Simulation summary

Q: What does DFT (r2SCAN) give for a Cr interstitial defect (Cr_i) in alpha-quartz GeO2 (remark: this charge state isn't settled)?
A: The shortest Cr–O bond length, q = -1 is 1.87 Å.

Q: What does DD-RSH-CAM give for a substitutional Cr impurity at the Zr site (Cr_Zr) in ordered Hf0.5Zr0.5O2 in Cmmm?
A: The shortest Cr–O bond length, q = +2 is 1.96 Å, the magnitude of the Cr displacement from its lattice site for defect charge +2 is 0.11 Å, the shortest Cr–O bond length, q = -1 is 2.04 Å, the magnitude of the Cr displacement from its lattice site for defect charge -1 is 0.01 Å, the shortest Cr–O bond length, q = -2 is 2.15 Å and the magnitude of the Cr displacement from its lattice site for defect charge -2 is 0.00 Å.

Task: estimate the DFT (r2SCAN) result for Cr on Ce's site in ceria (CeO2) in Fm-3m (remark: this charge state isn't settled).
Answer: shortest Cr–O bond length, q = -2 1.76 Å and magnitude of the Cr displacement from its lattice site for defect charge -2 0.78 Å

Task: estimate the hybrid DFT (HSE06) result for a substitutional Cr impurity at the Al site (Cr_Al) in Y3Al5O12 garnet (at the 16a Wyckoff position with 6 O nearest neighbours, average distance 1.92 Å).
Answer: shortest Cr–O bond length, q = +2 1.85 Å, magnitude of the Cr displacement from its lattice site for defect charge +2 0.00 Å, shortest Cr–O bond length, q = +1 1.89 Å, magnitude of the Cr displacement from its lattice site for defect charge +1 0.00 Å, shortest Cr–O bond length, q = 0 1.98 Å and magnitude of the Cr displacement from its lattice site for defect charge 0 0.00 Å